Relaxed structures from a DFT study of Cl on C's site next to P on Si's site in SiC (P63mc)

They can include metastable forms and reference structures, such as a clean host or a free molecule. Learned potentials proposed many of the starting structures, and made any amorphous part.

A periodic cell (C199ClPSi199, charge +2), relaxed in HSE06:
400
Lattice="15.3638 0 0 -7.6819 13.3055 0 0 0 20.1123" pbc="T T T"
Si 4.606 2.661 0.001
Si 7.682 2.661 -0.002
Si 10.757 2.661 0.001
Si -3.069 5.326 0.006
Si 3.069 5.326 0.006
Si 6.144 5.318 -0.001
Si 9.22 5.318 -0.001
Cl 0 0.004 1.846
C 6.154 0.006 1.881
C 9.21 0.006 1.881
C 1.558 2.67 1.869
C 4.598 2.659 1.889
C 7.682 2.662 1.885
C 10.765 2.659 1.889
C 13.805 2.67 1.869
C -3.073 5.335 1.89
C 3.072 5.335 1.89
C 6.144 5.317 1.885
C 9.219 5.317 1.885
C 0 5.373 1.861
C -1.541 7.995 1.884
C 1.541 7.995 1.884
C 4.608 7.97 1.88
C 7.682 7.978 1.884
C 10.755 7.97 1.88
C -3.07 10.643 1.884
C 0 10.65 1.884
C 3.07 10.643 1.884
C 6.136 10.609 1.874
C 9.228 10.609 1.874
C -4.587 13.299 1.878
C 4.586 13.299 1.878
Si 3.075 1.775 2.532
Si 6.146 1.781 2.518
Si 9.217 1.781 2.518
Si 12.288 1.775 2.532
Si 4.601 4.442 2.518
Si 7.682 4.435 2.516
Si 10.763 4.442 2.518
Si -1.513 4.471 2.533
Si 1.512 4.471 2.533
Si -3.069 7.096 2.517
Si 0 7.121 2.508
Si 3.069 7.096 2.517
Si 6.144 7.086 2.516
Si 9.22 7.086 2.516
Si -4.579 9.715 2.517
Si 4.578 9.715 2.517
Si 7.682 9.732 2.53
Si -1.53 9.757 2.516
Si 1.53 9.757 2.516
Si -3.028 12.411 2.519
Si 0 12.42 2.516
Si 3.027 12.411 2.519
Si -5.873 12.248 2.614
Si 5.873 12.248 2.614
P 0 2.578 2.78
C 0 1.819 4.403
C 3.068 1.776 4.416
C 6.145 1.776 4.407
C 9.219 1.776 4.407
C 12.296 1.776 4.416
C 4.61 4.439 4.409
C 7.682 4.437 4.407
C 10.753 4.439 4.409
C -1.554 4.458 4.422
C 1.553 4.458 4.422
C -3.075 7.105 4.408
C 0 7.106 4.402
C 3.074 7.105 4.408
C 6.145 7.097 4.407
C 9.219 7.097 4.407
C -4.608 9.756 4.406
C -1.536 9.762 4.406
C 1.535 9.762 4.406
C 4.607 9.756 4.406
C 7.682 9.757 4.413
C -6.129 12.407 4.414
C -3.069 12.421 4.407
C 0 12.422 4.406
C 3.069 12.421 4.407
C 6.128 12.407 4.414
Si 0 0.006 4.998
Si 6.152 0.006 5.035
Si 9.211 0.006 5.035
Si 4.616 2.67 5.035
Si 7.682 2.666 5.032
Si 10.747 2.67 5.035
Si 0 5.335 5.034
Si 3.085 5.338 5.042
Si 6.147 5.322 5.032
Si 9.216 5.322 5.032
Si 12.278 5.338 5.042
Si -1.536 7.987 5.031
Si 1.535 7.987 5.031
Si 4.608 7.979 5.035
Si 7.682 7.972 5.035
Si 10.755 7.979 5.035
Si -3.067 10.643 5.035
Si 0 10.647 5.032
Si 3.066 10.643 5.035
Si 3.097 0.014 5.054
Si 12.267 0.014 5.054
Si 1.565 2.7 5.071
Si 13.799 2.7 5.072
Si 6.142 10.617 5.054
Si 9.222 10.617 5.054
C 0 0.011 6.882
C 3.074 0.002 6.922
C 6.145 0.003 6.916
C 9.218 0.003 6.916
C 12.289 0.002 6.922
C -1.54 2.669 6.933
C 1.54 2.669 6.933
C 4.609 2.664 6.917
C 7.682 2.663 6.915
C 10.754 2.664 6.917
C -3.078 5.329 6.924
C 0 5.329 6.918
C 3.078 5.329 6.924
C 6.146 5.325 6.916
C 9.217 5.325 6.916
C -4.611 7.987 6.917
C -1.537 7.987 6.915
C 1.536 7.987 6.915
C 4.61 7.987 6.917
C 7.682 7.985 6.916
C -6.145 10.646 6.921
C -3.073 10.647 6.915
C 0 10.647 6.914
C 3.072 10.647 6.915
C 6.145 10.646 6.921
Si 1.538 0.892 7.546
Si 7.682 0.891 7.547
Si 13.825 0.892 7.546
Si 6.148 3.552 7.547
Si 9.216 3.552 7.547
Si -1.538 6.215 7.549
Si 1.538 6.215 7.549
Si 7.682 6.208 7.548
Si -3.072 8.871 7.547
Si 0 8.873 7.546
Si 3.072 8.871 7.547
Si -1.535 11.533 7.546
Si 1.534 11.533 7.546
Si 7.682 11.537 7.541
Si 4.615 0.893 7.551
Si 10.749 0.893 7.551
Si 0 3.561 7.556
Si 3.081 3.558 7.557
Si 12.282 3.558 7.557
Si 4.613 6.213 7.551
Si 10.751 6.213 7.551
Si 6.146 8.867 7.552
Si 9.218 8.867 7.552
Si -4.604 11.531 7.551
Si 4.604 11.531 7.551
C 1.534 0.888 9.432
C 4.609 0.889 9.437
C 7.682 0.889 9.435
C 10.754 0.889 9.437
C 13.829 0.888 9.432
C 6.146 3.55 9.436
C 9.217 3.55 9.436
C 0 3.552 9.44
C 3.075 3.551 9.441
C 12.289 3.551 9.441
C -1.537 6.212 9.437
C 1.537 6.212 9.437
C 4.611 6.212 9.438
C 7.682 6.21 9.436
C 10.752 6.212 9.438
C -3.073 8.872 9.435
C 0 8.872 9.435
C 3.073 8.872 9.435
C 6.146 8.872 9.437
C 9.217 8.872 9.437
C -4.609 11.533 9.435
C -1.537 11.533 9.435
C 1.536 11.533 9.435
C 4.608 11.533 9.435
C 7.682 11.537 9.428
Si 0 0.002 10.057
Si 3.073 0.001 10.056
Si 6.147 0.001 10.057
Si 9.217 0.001 10.057
Si 12.29 0.001 10.056
Si -1.537 2.664 10.057
Si 1.537 2.664 10.057
Si 4.611 2.664 10.06
Si 7.682 2.663 10.058
Si 10.752 2.664 10.06
Si -3.074 5.326 10.059
Si 0 5.328 10.059
Si 3.074 5.326 10.059
Si 6.146 5.324 10.059
Si 9.217 5.324 10.059
Si -4.609 7.984 10.058
Si -1.536 7.985 10.057
Si 1.536 7.985 10.057
Si 4.609 7.984 10.058
Si 7.682 7.983 10.059
Si -6.146 10.646 10.055
Si -3.071 10.645 10.056
Si 0 10.645 10.056
Si 3.071 10.645 10.056
Si 6.145 10.646 10.055
C 0 0 11.941
C 3.072 0.001 11.941
C 6.146 0.001 11.941
C 9.217 0.001 11.941
C 12.291 0.001 11.941
C -1.537 2.661 11.942
C 1.536 2.661 11.942
C 4.61 2.662 11.943
C 7.682 2.661 11.943
C 10.753 2.662 11.943
C -3.074 5.323 11.943
C 0 5.324 11.942
C 3.073 5.323 11.943
C 6.146 5.322 11.943
C 9.218 5.322 11.943
C -4.609 7.983 11.942
C -1.537 7.984 11.942
C 1.536 7.984 11.942
C 4.609 7.983 11.942
C 7.682 7.982 11.942
C -6.146 10.645 11.94
C -3.072 10.645 11.94
C 0 10.645 11.941
C 3.072 10.645 11.94
C 6.146 10.645 11.94
Si 0 1.775 12.566
Si 3.074 1.775 12.566
Si 6.146 1.774 12.57
Si 9.217 1.774 12.57
Si 12.289 1.775 12.566
Si -1.537 4.438 12.567
Si 1.536 4.438 12.566
Si 4.61 4.436 12.57
Si 7.682 4.435 12.571
Si 10.754 4.436 12.57
Si -3.072 7.097 12.569
Si 0 7.098 12.569
Si 3.072 7.097 12.569
Si 6.145 7.095 12.569
Si 9.218 7.095 12.569
Si -4.607 9.756 12.565
Si -1.536 9.757 12.568
Si 1.535 9.757 12.568
Si 4.607 9.756 12.565
Si 7.682 9.755 12.565
Si -6.145 12.418 12.564
Si -3.071 12.418 12.565
Si 0 12.418 12.569
Si 3.07 12.418 12.565
Si 6.145 12.418 12.564
C 0 1.772 14.462
C 3.074 1.774 14.459
C 6.146 1.773 14.463
C 9.218 1.773 14.463
C 12.29 1.774 14.459
C -1.536 4.437 14.458
C 1.536 4.437 14.458
C 4.609 4.434 14.462
C 7.682 4.434 14.463
C 10.754 4.434 14.462
C -3.072 7.095 14.461
C 0 7.096 14.461
C 3.071 7.095 14.461
C 6.145 7.094 14.462
C 9.219 7.094 14.462
C -4.606 9.754 14.456
C -1.535 9.756 14.46
C 1.535 9.756 14.46
C 4.605 9.754 14.456
C 7.682 9.754 14.457
C -6.145 12.416 14.46
C -3.07 12.416 14.457
C 0 12.417 14.461
C 3.069 12.416 14.457
C 6.144 12.416 14.46
Si 6.147 -0.001 15.078
Si 9.216 -0.001 15.078
Si -1.539 2.666 15.068
Si 1.539 2.666 15.068
Si 4.611 2.662 15.079
Si 7.682 2.661 15.082
Si 10.753 2.662 15.079
Si -3.074 5.322 15.078
Si 0 5.324 15.078
Si 3.073 5.322 15.078
Si 6.146 5.32 15.081
Si 9.218 5.32 15.081
Si -4.608 7.98 15.078
Si -1.536 7.983 15.079
Si 1.535 7.983 15.079
Si 4.607 7.98 15.078
Si 7.682 7.978 15.077
Si -6.141 10.636 15.064
Si -3.07 10.642 15.075
Si 0 10.643 15.079
Si 3.069 10.642 15.075
Si 6.14 10.636 15.064
Si -4.602 13.303 15.065
Si 4.602 13.303 15.066
Si 7.682 13.303 15.066
C -1.539 2.668 16.958
C 1.538 2.668 16.958
C 4.608 2.66 16.97
C 7.682 2.66 16.97
C 10.755 2.66 16.97
C -3.073 5.321 16.967
C 0 5.322 16.967
C 3.072 5.321 16.967
C 6.145 5.319 16.969
C 9.218 5.319 16.969
C -4.607 7.978 16.967
C -1.536 7.982 16.967
C 1.535 7.982 16.967
C 4.606 7.978 16.967
C 7.682 7.978 16.967
C -6.137 10.632 16.953
C -3.071 10.641 16.965
C 0 10.643 16.968
C 3.07 10.641 16.965
C 6.136 10.632 16.953
C -4.599 13.299 16.956
C -1.535 13.303 16.968
C 1.535 13.303 16.968
C 4.598 13.299 16.956
C 7.682 13.299 16.983
Si 1.568 0.901 17.541
Si 13.796 0.901 17.541
Si 7.682 11.485 17.537
Si 4.617 0.888 17.59
Si 7.682 0.887 17.593
Si 10.746 0.888 17.59
Si 6.146 3.547 17.597
Si 9.217 3.547 17.597
Si 0 3.553 17.587
Si 3.077 3.553 17.594
Si 12.287 3.553 17.594
Si -1.539 6.21 17.593
Si 1.538 6.21 17.593
Si 4.609 6.204 17.594
Si 7.682 6.203 17.595
Si 10.755 6.204 17.594
Si -3.071 8.866 17.592
Si 0 8.868 17.595
Si 3.071 8.866 17.592
Si 6.142 8.856 17.587
Si 9.221 8.856 17.587
Si -4.603 11.524 17.58
Si -1.534 11.529 17.593
Si 1.534 11.529 17.593
Si 4.602 11.524 17.58
C 7.682 11.489 19.45
C 1.556 0.889 19.454
C 4.608 0.885 19.488
C 7.682 0.887 19.487
C 10.756 0.885 19.489
C 13.807 0.889 19.454
C 0 3.55 19.487
C 3.068 3.545 19.494
C 6.143 3.544 19.492
C 9.221 3.544 19.492
C 12.296 3.545 19.494
C -1.54 6.211 19.483
C 1.54 6.211 19.483
C 4.608 6.203 19.487
C 7.682 6.204 19.49
C 10.756 6.203 19.487
C -3.074 8.868 19.487
C 0 8.87 19.489
C 3.073 8.868 19.487
C 6.144 8.862 19.485
C 9.219 8.862 19.485
C -4.607 11.525 19.481
C -1.536 11.531 19.488
C 1.536 11.531 19.488
C 4.606 11.525 19.481
Si 7.682 13.29 19.67
Si -1.531 2.67 20.097
Si 1.53 2.67 20.097
Si 0 5.343 20.104
Si -4.604 7.973 20.105
Si -1.536 7.983 20.109
Si 1.535 7.983 20.109
Si 4.604 7.973 20.105
Si 7.682 7.974 20.107
Si -6.126 10.625 20.087
Si -3.064 10.636 20.105
Si 0 10.642 20.109
Si 3.063 10.636 20.105
Si 6.126 10.625 20.087
Si -4.593 13.29 20.09
Si -1.532 13.304 20.105
Si 1.531 13.304 20.105
Si 4.592 13.29 20.09

A periodic cell (C199ClPSi199, charge +1, net moment 1 μB), relaxed in HSE06:
400
Lattice="15.3638 0 0 -7.6819 13.3055 0 0 0 20.1123" pbc="T T T"
Si 6.146 0 0
Si 9.218 0 0
Si 7.682 2.662 0
Si 6.147 5.324 -0.002
Si 9.217 5.324 -0.002
Si -4.611 7.984 -0.002
Si 4.611 7.984 -0.002
Si 7.682 7.984 -0.001
Si -6.146 10.643 -0.001
Si -3.073 10.644 0
Si 0 10.645 0
Si 3.073 10.644 0
Si 6.146 10.643 -0.001
C 6.145 0 1.886
C 9.218 0 1.886
C 1.538 2.66 1.874
C 4.612 2.662 1.879
C 7.682 2.662 1.886
C 10.752 2.662 1.879
C 13.825 2.66 1.874
C 0 5.325 1.874
C 3.08 5.327 1.87
C 6.147 5.324 1.884
C 9.217 5.324 1.884
C 12.284 5.327 1.87
C -4.611 7.984 1.884
C -1.539 7.985 1.879
C 1.539 7.985 1.879
C 4.611 7.984 1.884
C 7.682 7.983 1.885
C -6.146 10.643 1.885
C -3.073 10.645 1.886
C 0 10.645 1.886
C 3.073 10.645 1.886
C 6.146 10.643 1.885
C -4.609 13.303 1.88
C 4.609 13.303 1.88
C 7.682 13.297 1.87
Si 0 1.763 2.487
Si 3.077 1.772 2.501
Si 6.146 1.775 2.511
Si 9.218 1.775 2.511
Si 12.286 1.772 2.501
Si -1.546 4.441 2.487
Si 1.545 4.441 2.487
Si 4.611 4.436 2.506
Si 7.682 4.436 2.512
Si 10.753 4.436 2.506
Si -3.074 7.097 2.507
Si 0 7.102 2.501
Si 3.074 7.097 2.507
Si 6.146 7.097 2.512
Si 9.218 7.097 2.512
Si -4.609 9.757 2.512
Si -1.537 9.758 2.511
Si 1.537 9.758 2.511
Si 4.609 9.757 2.512
Si 7.682 9.757 2.512
Si -6.146 12.417 2.507
Si -3.073 12.418 2.512
Si 0 12.419 2.512
Si 3.073 12.418 2.512
Si 6.146 12.417 2.507
C 0 1.743 4.366
C 3.077 1.772 4.386
C 6.145 1.775 4.405
C 9.218 1.775 4.405
C 12.286 1.772 4.386
C 4.614 4.435 4.401
C 7.682 4.436 4.405
C 10.75 4.435 4.401
C -1.562 4.451 4.366
C 1.562 4.451 4.366
C -3.075 7.099 4.403
C 0 7.103 4.385
C 3.075 7.099 4.403
C 6.146 7.097 4.406
C 9.218 7.097 4.406
C -4.609 9.757 4.406
C -1.537 9.758 4.404
C 1.537 9.758 4.404
C 4.609 9.757 4.406
C 7.682 9.757 4.406
C -6.144 12.415 4.404
C -3.073 12.419 4.405
C 0 12.42 4.404
C 3.073 12.419 4.405
C 6.144 12.415 4.404
Si 3.072 0.005 5.015
Si 6.145 0.001 5.022
Si 9.218 0.001 5.022
Si 12.291 0.005 5.015
Si -1.521 2.67 4.969
Si 1.52 2.67 4.969
Si 4.605 2.66 5.014
Si 7.682 2.662 5.022
Si 10.759 2.66 5.014
Si 0 5.307 4.971
Si 3.079 5.325 5.009
Si 6.147 5.322 5.022
Si 9.217 5.322 5.022
Si 12.284 5.325 5.009
Si -4.609 7.984 5.024
Si -1.533 7.981 5.016
Si 1.533 7.981 5.016
Si 4.609 7.984 5.024
Si 7.682 7.983 5.024
Si -6.145 10.642 5.023
Si -3.072 10.644 5.022
Si 0 10.645 5.021
Si 3.072 10.644 5.022
Si 6.145 10.642 5.023
Si 7.682 13.299 5.011
P 0 3.549 6.707
C 0 0.004 6.918
C 3.07 0.006 6.911
C 6.145 0.001 6.912
C 9.219 0.001 6.912
C 12.294 0.006 6.911
C 1.553 2.65 6.894
C 4.602 2.66 6.911
C 7.682 2.661 6.911
C 10.762 2.66 6.911
C 13.811 2.65 6.894
C -3.071 5.318 6.911
C 0 5.343 6.894
C 3.07 5.318 6.911
C 6.144 5.322 6.913
C 9.219 5.322 6.913
C -4.608 7.982 6.914
C -1.532 7.978 6.909
C 1.532 7.978 6.909
C 4.607 7.982 6.914
C 7.682 7.983 6.913
C -6.146 10.645 6.913
C -3.072 10.645 6.911
C 0 10.646 6.908
C 3.072 10.645 6.911
C 6.146 10.645 6.913
Si 1.536 0.881 7.537
Si 4.61 0.886 7.537
Si 7.682 0.887 7.539
Si 10.753 0.886 7.537
Si 13.828 0.881 7.537
Si 6.146 3.549 7.535
Si 9.218 3.549 7.535
Si 3.076 3.552 7.536
Si 12.287 3.552 7.535
Si -1.545 6.21 7.539
Si 1.544 6.21 7.539
Si 4.611 6.21 7.541
Si 7.682 6.21 7.54
Si 10.753 6.21 7.541
Si -3.071 8.871 7.541
Si 0 8.874 7.537
Si 3.071 8.871 7.541
Si 6.145 8.869 7.541
Si 9.219 8.869 7.541
Si -4.608 11.529 7.536
Si -1.535 11.532 7.539
Si 1.535 11.532 7.539
Si 4.608 11.529 7.536
Si 7.682 11.526 7.541
C 1.545 0.858 9.441
C 4.612 0.885 9.435
C 7.682 0.888 9.434
C 10.752 0.885 9.435
C 13.819 0.858 9.441
Cl 0 3.545 9.441
C 3.092 3.55 9.441
C 12.272 3.55 9.441
C 6.153 3.551 9.431
C 9.211 3.551 9.431
C -1.581 6.23 9.426
C 1.581 6.23 9.426
C 4.611 6.208 9.435
C 7.682 6.209 9.433
C 10.753 6.208 9.435
C -3.078 8.881 9.434
C 0 8.888 9.427
C 3.078 8.881 9.434
C 6.146 8.868 9.434
C 9.218 8.868 9.434
C -4.608 11.522 9.431
C -1.537 11.534 9.433
C 1.537 11.534 9.433
C 4.608 11.522 9.431
C 7.682 11.529 9.436
Si 4.648 2.653 10.064
Si 7.682 2.659 10.057
Si 10.716 2.653 10.064
Si 3.086 5.333 10.075
Si 6.149 5.326 10.058
Si 9.214 5.326 10.058
Si 12.278 5.333 10.075
Si -4.608 7.987 10.057
Si -1.536 8.015 10.073
Si 1.536 8.015 10.073
Si 4.608 7.987 10.057
Si 7.682 7.982 10.056
Si -3.07 10.644 10.057
Si 3.07 10.644 10.057
Si 6.144 10.637 10.057
Si 9.22 10.637 10.057
Si 0 10.653 10.056
Si -4.581 13.27 10.064
Si -1.53 13.302 10.058
Si 1.53 13.302 10.058
Si 4.581 13.27 10.064
Si 7.682 13.283 10.077
Si 1.789 2.508 10.174
Si 13.575 2.508 10.174
Si 0 5.862 10.265
C 6.147 0 11.944
C 9.217 0 11.944
C 4.615 2.66 11.948
C 7.682 2.662 11.942
C 10.748 2.66 11.948
C 6.146 5.322 11.942
C 9.217 5.322 11.942
C 4.612 7.983 11.942
C 7.682 7.983 11.941
C 10.752 7.983 11.942
C -6.145 10.643 11.942
C -3.074 10.648 11.943
C 0 10.646 11.944
C 3.074 10.648 11.943
C 6.145 10.643 11.942
C -4.604 13.301 11.948
C 4.604 13.301 11.948
C 1.552 2.649 11.976
C 13.812 2.649 11.976
C -3.074 5.324 11.951
C 0 5.318 12.009
C 3.074 5.324 11.951
C -1.551 7.998 11.958
C 1.551 7.998 11.958
C 7.682 13.299 11.951
Si 0 1.755 12.591
Si 3.105 1.755 12.608
Si 6.153 1.771 12.579
Si 9.21 1.771 12.579
Si 12.259 1.755 12.608
Si -1.548 4.442 12.593
Si 1.547 4.441 12.593
Si 4.616 4.437 12.58
Si 7.682 4.436 12.575
Si 10.748 4.437 12.58
Si -3.078 7.107 12.583
Si 0 7.132 12.586
Si 3.078 7.107 12.583
Si 6.147 7.097 12.573
Si 9.217 7.097 12.573
Si -4.607 9.756 12.574
Si -1.541 9.766 12.582
Si 1.541 9.766 12.582
Si 4.607 9.756 12.574
Si 7.682 9.755 12.573
Si -6.141 12.409 12.581
Si -3.066 12.413 12.579
Si 0 12.417 12.576
Si 3.065 12.413 12.579
Si 6.14 12.409 12.581
C 0 1.774 14.467
C 3.078 1.771 14.48
C 6.147 1.774 14.466
C 9.217 1.774 14.466
C 12.286 1.771 14.48
C -1.539 4.434 14.471
C 1.539 4.434 14.471
C 4.61 4.434 14.466
C 7.682 4.435 14.463
C 10.753 4.434 14.466
C -3.073 7.097 14.469
C 0 7.109 14.477
C 3.073 7.097 14.469
C 6.146 7.097 14.463
C 9.218 7.097 14.463
C -4.608 9.758 14.463
C -1.536 9.763 14.47
C 1.536 9.763 14.47
C 4.608 9.758 14.463
C 7.682 9.757 14.463
C -6.144 12.418 14.466
C -3.071 12.419 14.467
C 0 12.42 14.465
C 3.071 12.419 14.467
C 6.144 12.418 14.466
Si 6.147 0 15.09
Si 9.217 0 15.09
Si 1.538 2.662 15.095
Si 4.616 2.663 15.095
Si 7.682 2.662 15.09
Si 10.747 2.663 15.095
Si 13.825 2.662 15.095
Si 0 5.33 15.089
Si 3.077 5.325 15.092
Si 6.148 5.324 15.087
Si 9.216 5.324 15.087
Si 12.287 5.325 15.092
Si -4.61 7.984 15.088
Si -1.538 7.989 15.093
Si 1.537 7.989 15.093
Si 4.61 7.984 15.088
Si 7.682 7.983 15.086
Si -6.145 10.641 15.087
Si -3.073 10.645 15.09
Si 0 10.647 15.092
Si 3.073 10.645 15.09
Si 6.145 10.641 15.087
Si -4.606 13.299 15.096
Si 4.606 13.299 15.096
Si 7.682 13.301 15.091
C 0 -0.001 16.97
C 6.146 0 16.973
C 9.218 0 16.973
C -1.537 2.661 16.972
C 1.537 2.661 16.972
C 4.611 2.661 16.974
C 7.682 2.662 16.972
C 10.753 2.661 16.974
C -3.074 5.323 16.972
C 0 5.324 16.97
C 3.074 5.323 16.972
C 6.146 5.323 16.97
C 9.217 5.323 16.97
C -4.61 7.985 16.97
C -1.538 7.986 16.975
C 1.538 7.986 16.975
C 4.61 7.985 16.97
C 7.682 7.984 16.97
C -6.145 10.644 16.97
C -3.073 10.645 16.973
C 0 10.646 16.974
C 3.073 10.645 16.973
C 6.145 10.644 16.97
C -4.608 13.304 16.974
C 4.608 13.304 16.974
Si 1.537 0.885 17.6
Si 4.61 0.887 17.602
Si 7.682 0.888 17.602
Si 10.753 0.887 17.602
Si 13.827 0.885 17.6
Si 0 3.55 17.599
Si 3.075 3.549 17.6
Si 6.147 3.55 17.602
Si 9.216 3.55 17.602
Si 12.289 3.549 17.6
Si -1.537 6.212 17.599
Si 1.537 6.212 17.599
Si 4.612 6.211 17.599
Si 7.682 6.21 17.6
Si 10.752 6.211 17.599
Si -3.075 8.872 17.602
Si 0 8.872 17.602
Si 3.075 8.872 17.602
Si 6.146 8.87 17.6
Si 9.218 8.87 17.6
Si -4.609 11.529 17.602
Si -1.537 11.532 17.603
Si 1.537 11.532 17.603
Si 4.609 11.529 17.602
Si 7.682 11.528 17.598
C 1.537 0.886 19.487
C 4.609 0.887 19.491
C 7.682 0.888 19.492
C 10.754 0.887 19.491
C 13.827 0.886 19.487
C 0 3.549 19.486
C 3.074 3.549 19.487
C 6.147 3.55 19.49
C 9.217 3.55 19.49
C 12.29 3.549 19.487
C -1.538 6.211 19.487
C 1.538 6.211 19.487
C 4.613 6.212 19.486
C 7.682 6.21 19.49
C 10.751 6.212 19.486
C -3.075 8.871 19.491
C 0 8.871 19.491
C 3.075 8.871 19.491
C 6.146 8.87 19.49
C 9.217 8.87 19.49
C -4.61 11.53 19.491
C -1.537 11.532 19.493
C 1.537 11.532 19.493
C 4.61 11.53 19.491
C 7.682 11.528 19.486
Si -1.537 2.661 20.104
Si 1.537 2.661 20.104
Si 4.611 2.662 20.108
Si 10.753 2.662 20.108
Si 0 5.324 20.104
Si 3.077 5.325 20.102
Si 12.287 5.325 20.102
Si -1.538 7.985 20.108
Si 1.538 7.985 20.108
Si -4.609 13.304 20.109
Si 4.609 13.304 20.109
Si 7.682 13.3 20.103
